{"formula": "K₅AuPAs", "sg": "P6₃mc, No. 186", "xc": "revPBE", "remark": "doubtful: it includes the strain energy of another functional's geometry", "formation energy [eV atom⁻¹]": -0.36}
{"formula": "In2SiGeO7", "sg": "Cm", "xc": "MACE-MPA-0+D3(BJ) (machine-learned potential)", "remark": "without LO-TO splitting", "highest optical phonon frequency at Γ [1/cm]": 1024}
{"formula": "InGaSe₂Te", "sg": "Cm, No. 8", "xc": "DFT (LDA)", "average DOS within approximately ±0.2 eV of the Fermi level [states/eV per atom]": 0.228}
{"formula": "In4PSb3", "sg": "Pmm2", "xc": "optB88-vdW", "computed bandgap [eV]": 0.00}
{"formula": "ScInGa₂O₆", "sg": "R3, No. 146", "case": "(0001) plane strained biaxially by +3%", "xc": "DFT-PBE", "electron effective mass [m_e]": 0.26}
{"formula": "BaSrTi₂O₆", "sg": "P4mm, No. 99", "xc": "PBE0+D3(BJ)-ATM", "computed bandgap [eV]": 4.04, "experiment": "Ba0.5Sr0.5TiO3 (alloy, Pm-3m): optical gap 3.96 eV (film)"}
{"formula": "HfTiS₄", "sg": "P3̄m1, No. 164", "case": "-1.2% axial strain in the [0001] direction", "xc": "PBE+D3(BJ)", "average transverse strain [%]": 0.070}
{"formula": "SnPtS2Se2", "sg": "P2/m", "xc": "DFT (LDA)", "formation energy [eV atom⁻¹]": -0.49}
{"formula": "LaAg₂", "sg": "P6/mmm, No. 191", "xc": "DFT-r2SCAN", "average DOS within approximately ±0.2 eV of the Fermi level [states/eV per atom]": 0.767, "Fermi-surface average of v_F [10⁵ m/s]": 4.565}
{"formula": "Pt₅InP", "sg": "P4/mmm, No. 123", "xc": "PW91", "average DOS within approximately ±0.2 eV of the Fermi level [states/eV per atom]": 0.193}
{"formula": "CoCu", "sg": "P3m1, No. 156", "case": "(0001) plane strained biaxially by -0.75%", "xc": "DFT-r2SCAN", "average DOS within approximately ±0.2 eV of the Fermi level [states/eV per atom]": 0.524, "spin polarization near the Fermi level [%]": -48.34, "maximum atom-resolved spin moment [μB]": 1.886}
{"formula": "2H-CrSe₂", "xc": "rev-vdW-DF2", "remark": "without LO-TO splitting", "highest optical phonon frequency at Γ [1/cm]": 394}